| compound | theory | remark | energy at the step's foot relative to the terrace [eV] |
|---|---|---|---|
| a single Rh adatom at a B step (with a triangular microfacet) of Hf(0001) | RPBE | - | -0.391 |
| single Ti adatom at a close-packed step on vicinal Rh(100) | r2SCAN+rVV10 | the program warned about an electronic state; the slab's magnetism may be an artefact | -0.387 |
| lone Zn adatom at a square-microfaceted A step on Cu(111) | r2SCAN+rVV10 | - | -0.562 |
| single Ni adatom at a close-packed step on vicinal Ir(100) | DFT (PBEsol) | functionals disagree on its spin | -0.366 |